Simulation summary

| Formula | Symmetry | Theory | Result |
|---|---|---|---|
| rhombohedral EuGa₂Sb₂O₇ | R32, #155 | r2SCAN meta-GGA | europium 5d occupation number per atom 0.7; band center ε_5d − E_VBM of occupied Eu states -6.27 eV; europium 4f occupation number per atom 6.9; band center ε_4f − E_VBM of occupied Eu states -0.06 eV; gallium 4s occupation number per atom 0.5; band center ε_4s − E_VBM of occupied Ga states -9.27 eV |
| triclinic Cd₂P₂O₇·2H₂O | P1̄, #2 | r2SCAN shifted to the HSE06 gap | refractive index n (λ → ∞) 1.65; optical permittivity ε_opt 2.71; index of refraction at 589 nm 1.66; long-wavelength birefringence 0.013; birefringence Δn at 589 nm 0.013; Abbe number 67 |
| Ti3Co2Rh | P4/mmm | r2SCAN meta-GGA | plasma frequency 3.76 eV; root-mean-square Fermi velocity 3.25 ×10⁵ m/s; interconnect figure of merit ρλ 12.0 ×10⁻¹⁶ Ω m²; minimum unscreened plasma frequency 2.43 eV; max. plasma freq. 4.27 eV; ρ0λ along the best axis 9.30 ×10⁻¹⁶ Ω m² |
| ScPd6As | P4/mmm | r2SCAN meta-GGA | ε″ (interband, 0.5 eV) 46; ε″ (interband, 0.75 eV) 42; ε″ (interband, 1 eV) 41; ε″ (interband, 1.25 eV) 27; ε″ (interband, 1.5 eV) 25; ε″ (interband, 2 eV) 29 |
| monoclinic Cs₄Pu₃Si₄O₁₇ | C2/m, #12 | r2SCAN meta-GGA | me* 1.20 m_0 |
| CaCu2As2 | P4/nmm | r2SCAN meta-GGA | V/N 17.6 A^3/atom |
| hexagonal HfI₃ | P6₃/mcm, #193 | r2SCAN+rVV10 | size of the I NMR quadrupolar coupling CQ 323 MHz; highest I NQR frequency 86.9 MHz |
| orthorhombic WCr₅ | Cmmm, #65 | r2SCAN meta-GGA | ε″ (interband, 3 eV) 30; ε″ (interband, 5 eV) 14 |
| rhombohedral K₄Np₃S₈ | R3̄m, #166 | r2SCAN+rVV10 | E_form -1.70 eV per atom |
| tetragonal Sc₂ZrSn | P4/mmm, #123 | r2SCAN meta-GGA | saturation magnetisation μ_0M_s 0.30 T; spin polarization at the Fermi level -16 % |
| cubic NaInCr₄S₈ | F4̄3m, #216 | r2SCAN meta-GGA | band center ε_3p − E_VBM of occupied S states -2.60 eV |
| orthorhombic TlPbI₂Br | Cmcm, #63 | r2SCAN+rVV10 shifted to the HSE06 gap | real part of the refractive index for E ∥ a at 589 nm 2.71; refractive index along the b axis at 589 nm 2.63; RI at 589 nm (along c) 2.48 |
| monoclinic C₁₂H₁₀CuN₄O₄ | P2₁/c, #14 | r2SCAN+rVV10 | conduction-band density-of-states effective mass 20 m_0; effective conduction band density of states (300 K) 2.3e+21 cm^-3; energy of the next same-spin conduction band above the lowest conduction band 0.00 eV; absolute energy difference between the majority- and minority-spin conduction band edges 0.83 eV; hole effective mass 11 m_0; mh* (DOS) 4.0 m_0 |
| cubic Nb₂F₅ | Im3̄m, #229 | r2SCAN meta-GGA | rate of change of the band gap with pressure -1.2 meV/GPa; calculated V(dE_g/dV) 0.09 eV; calculated slope of the minimum direct gap vs. ln(V/V0) -1.77 eV; d ln M/d ln V -0.02; B 74.7 GPa |
| cubic VCr₂Fe | F4̄3m, #216 | r2SCAN meta-GGA | Bader partial charge averaged over V sites 0.63 e; Bader partial charge averaged over Cr sites -0.03 e; Bader partial charge averaged over Fe sites -0.57 e |
| monoclinic NiRu₂Ir₆ | C2/m, #12 | r2SCAN meta-GGA | L* 89; CIELAB a* (+ red, − green) 1; yellowness (b*) 1; C*ab 1 |